Computed values

With r²SCAN+U, we obtain for W$_{8}$Cr$_{7}$BeSr$_{16}$O$_{48}$ (C2) a maximum local magnetic moment of 2.33 μB, a magnetic polarization J of 0.17 T and a lowest energy among non-FM spin configurations, referenced to FM of -25 meV per magnetic atom.

Calculations on ZnCu$_{2}$GeTe$_{4}$ (I$\bar{4}$2m) with r²SCAN+rVV10 yield a rigidity modulus of 26 GPa and a Young's modulus of 68 GPa.

With HSE06, we obtain for Mn$_{2}$As$_{2}$O$_{7}$ (manganese pyroarsenate) (C2/c) a computed minimum direct energy gap of 3.35 eV.

With r²SCAN+rVV10, we obtain for In$_{3}$AuAg$_{2}$O$_{6}$(31$\bar{1}$) (C2/m) an ionization potential of 5.50 eV.

Calculations on CuSr$_{4}$LiSe$_{2}$F$_{6}$ (P$\bar{4}$m2) with r2SCAN yield a rigidity modulus of 36 GPa and a Young's modulus of 90 GPa.

Calculations on PdZrSb(013) (Pnma) with r2SCAN yield a work function of 3.99 eV.

Calculations on Mg$_{14}$GdLiSe$_{16}$ (I4/mmm) with HSEsol yield a calculated density of 4.47 g/cc and an energy relative to competing phases of 13 meV atom⁻¹.

With r2SCAN, we obtain for Ta$_{2}$TiCN$_{2}$(10$\bar{1}$0) (P6$_{3}$/mmc) a work function of 3.76 eV.